Within rev-vdW-DF2, the (CH<sub>3</sub>)<sub>3</sub>CN* adlayer on Mo–Si-terminated tetragonal MoSi<sub>2</sub>(110) (cell cross-section 1.25 nm^2) (remark: a forced packing, past saturation) is found to have a work function (4.0 per nm²) of 3.01 eV and a mean Bader charge per adsorbate (4.0 per nm²) of -1.08 e. Within HSE, As on Si's site next to interstitial F in diamond cubic Si in Fd-3m (charge +1, spin 1/2, about Cs symmetry, nucleus: Si with 4 Si at 2.35 to 2.36 Å, 4.4 Å from the atom with the most spin) (remark: this charge is never the stable one; probably depends on the cell's size) is found to have a net spin on the atom (in its Voronoi cell) of 0.002 electrons and a net s spin on the atom (in its PAW sphere) of 0.002 electrons. the gas-phase fragmentation of AsH<sub>2</sub>Br⁺ to Br⁺ and neutral AsH<sub>2</sub> was studied in ωB97M-V//ωB97X-D3(BJ) (remark: not checked against measurements), where its dissociation energy at 0 K equals 4.59 eV. An O atom (neighbours In at 2.02 Å (which has 4 O), In at 2.04 Å (5 O), In at 2.27 Å (6 O)) in amorphous indium-zinc oxide (1:1 In:Zn) (sample 2, generated by quenching, no defect introduced) was studied in r²SCAN ΔSCF (remark: not checked against measurements; a learned potential made the glass), where its core-level O 1s binding-energy shift (relative to its element's mean in the defect-free film) equals 0.14 eV. Within B2GP-PLYP-D3(BJ)//ωB97X-D3(BJ), the H⁻ + Ge(CF<sub>3</sub>)⁺ (rearranged) ion-pair channel of gas-phase GeH(CF<sub>3</sub>) under electron impact (remark: not checked against measurements) is found to have a thermochemical threshold energy at 0 K of 9.57 eV. W diffusion by exchange with a vacancy in cubic ruthenium aluminide in Pm-3m, no. 221 (Al sublattice, paired with V_Al, rich limits at the elemental references or the onset of spontaneous vacancy formation, other compounds not considered) was studied in r²SCAN (remark: this method missed its lab check; the vacancy wasn't relaxed in its final electronic state; diffusion in real samples may be far faster), where its activation energy of diffusion with equilibrium vacancies (Ru-rich) equals 7.15 eV and its activation energy of diffusion with equilibrium vacancies (Al-rich) equals 8.57 eV. Within transition-state theory with Eckart tunneling on r²SCAN-D4//ωB97X-D3(BJ), the conversion of gaseous Ta((CH<sub>3</sub>)<sub>3</sub>CN)(N(CH<sub>3</sub>)<sub>2</sub>)3 and CH<sub>3</sub>OH into gaseous Ta((CH<sub>3</sub>)<sub>3</sub>CNH)(N(CH<sub>3</sub>)<sub>2</sub>)3(CH<sub>3</sub>O) via addition (remark: not checked against measurements; may be far slower at low pressure) is found to have a log10 of the rate constant in cm³ molecule⁻¹ s⁻¹ (100 °C, high-pressure limit) of -13.7, a log10 of the rate constant in cm³ molecule⁻¹ s⁻¹ (200 °C, high-pressure limit) of -13.8, a log10 of the rate constant in cm³ molecule⁻¹ s⁻¹ (300 °C, high-pressure limit) of -13.9 and a log10 of the rate constant in cm³ molecule⁻¹ s⁻¹ (400 °C, high-pressure limit) of -13.9. the reaction Al(CH3CH(CH2)CH3)3* → Al(CH3CH(CH2)CH3)2* + CH3CH(CH2)CH3* on Al-terminated θ-CuAl2(001) precovered with 2.7 CH3CH(CH2)CH3 per nm² (cell cross-section 1.83 nm^2) was studied in rev-vdW-DF2 (remark: this method missed its lab check on clean surfaces' barriers; the layer rearranges into a higher form than its reference, and a lower one may exist; it may split as it lands; the search may have missed a lower arrangement of the layer; no saddle, as the path falls straight to the products), where its energy of the proposed path's top above the adsorbed reactant equals 0.22 eV.